Computed values

At the r²SCAN level, the RhYB4(100) surface (space group Pbam, #55) (outermost layer B, subsurface B and YRhB) shows a surface relaxation Δz of the outer B atoms (relative to the slab center, outward positive) of -0.31 angstrom. At the r²SCAN level, the (001) surface of Cu2NiF5 (space group Cmcm) (ending in Cu over F) shows a surface relaxation Δz of the outer Cu atoms (relative to the slab center, outward positive) of -0.68 angstrom. According to r²SCAN, a neutral Hf vacancy in D022 HfGa3 (space group I4/mmm) (Hf-rich) has an unrelaxed defect formation energy of 2.99 eV. At the r²SCAN level, a statistically disordered mixed crystal of Lu0.25Bi0.75VO4 (space group I41/amd, #141) shows an alloy formation energy relative to the end members of 4.4 meV per atom, an enthalpic interaction parameter of 0.141 eV per shared site, a theoretical density of 6.27 g/cc and a (V − V_Vegard)/V_Vegard of 0.0 %.